{"compound": "HCOOH adsorbed on Mo(110) already carrying 10.7 F adatoms per square nanometre", "system": "1.12 nm² cell", "method": "rev-vdW-DF2", "remark": "the layer rearranges into a higher form than its reference, and a lower one may exist; the layer has a lower arrangement that the search missed", "shortest bond from adsorbate O to surface Mo [Å]": 2.12, "shortest bond from adsorbate C to surface Mo [Å]": 2.33, "longest O-C bond length within the adsorbate [Å]": 1.46, "C-H bond length within the adsorbate [Å]": 1.10, "O-H bond length within the adsorbate [Å]": 0.98}
{"compound": "Hf(OiPr)4 adsorbed on bare β-Mo2N(001)", "system": "coverage 0.69 per nm², intact", "method": "r2SCAN+rVV10", "remark": "the surface is metastable, as it has a lower form", "shortest bond from adsorbate O to surface Mo [Å]": 2.15, "largest change in Hf-O bond length on adsorption [Å]": 0.157, "largest change in C-H bond length on adsorption [Å]": 0.016, "largest change in C-O bond length on adsorption [Å]": 0.014}